Cu(111) with adsorbed CHC(CF₃)O
functional: rev-vdW-DF2
Bader charge on the adsorbate (net): -0.84 e
Δφ on adsorption at 0.9 nm² per adsorbate: 0.64 eV
top harmonic vibrational frequency of the adsorbed species: 2962 cm-1